First-principles data

monoclinic Ca3V2O8(3 1 0) surface [No. 12] / r2SCAN / surface energy 0.72 J/m2
rhombohedral HgAl2O(BO3)2(0001) surface [No. 155] / r2SCAN (remark: may be polar) / surface energy 1.35 J/m2